First-principles data

Compound; Space group; Case; Theory; Remark; Result
3R-silver gallium oxide; -; Mo incorporated on the Ga sublattice, on 1 of 7 sublattice sites; r2SCAN; -; "a-axis lattice constant 3.026 Å; c 18.66 Å; average of the 6 shortest interatomic distances from the doping site 2.098 Å; volume change per atom 2.508 %"
Ca2ScPt4Si3; C222; -; r2SCAN-L; -; electronic DOS in a window of about ±0.4 eV centered on the Fermi energy 0.539 states/eV per atom
N₃Ta₂W; P31m, No. 157; Nb incorporated on the Ta sublattice, on 1 of 12 sublattice sites; PBEsol; doubtful: the cell's symmetry or starting geometry may have kept it from a lower structure; electronic DOS in a window of about ±0.4 eV centered on the Fermi energy 0.509 states/eV per atom
Mg₂O₇Zn₅; Imm2, No. 44; Hg incorporated on the Zn sublattice (site 1 of 3), on 1 of 10 sublattice sites; r2SCAN; -; "a-axis lattice constant 3.247 Å; length of lattice vector b 22.80 Å; c 4.591 Å; average of the 4 shortest interatomic distances from the doping site 2.237 Å; volume change per atom 2.847 %"